Compound	Symmetry	Functional	E_f [eV per atom]
AlZn2Ag	R-3m	r2SCAN	0.00